First-principles data

Compound	Theory	Remark	Result
gaseous RuHF2	ωB97M-V//PBE0-D3(BJ)	-	spin multiplicity of the lowest-energy spin state 4
gas-phase DEA reaction IrOI2 + e⁻ → IrI2⁻ + O	CCSD(T)//ωB97X-D3(BJ)	not checked against measurements; some of this molecule's thresholds have a large triples correction; includes a large, rough spin-orbit shift	E_th (thermochemical, 0 K) 1.19 eV